compound  space group  functional  Bader volume averaged over Ca sites [Å^3]  Bader volume averaged over Sb sites [Å^3]  Bader volume averaged over S sites [Å^3]
Ca4Sb2S  I4/mmm  r²SCAN+rVV10  15.6  61.6  28.3